PdBaGe3(0 0 1) surface [I4mm], outermost layer half a layer of Ba, subsurface Pd by r2SCAN → work function 1.6 eV
GaTa4Se8 [F-43m], (100) surface, ending in 4 Se over 2 Ta by r2SCAN → work function 4.7 eV
Ni2La3B2N3(1 1 0) surface [I4/mmm], outermost layer half a layer of Ni, subsurface La3B2N3 by r2SCAN → work function 2.5 eV
Ca2MgRuO6 [P21/c], (10-1) surface, ending in O over O by r2SCAN → work function 5.5 eV
Pt3YBa4O12(1 0 0) surface [C2/m], outermost layer Ba, subsurface O by r2SCAN → work function 3.4 eV
SnAg4P10(0001) surface [R3m], outermost layer Ag, subsurface 3 P by r2SCAN → work function 5.1 eV
ScCo2Si2 [I4/mmm], (001) surface, ending in Si over 2 Co by r2SCAN → work function 4.6 eV
Zn4Au3AgBa2(0 0 1) surface [P-4m2], outermost layer Ba, subsurface Au by r2SCAN → work function 1.8 eV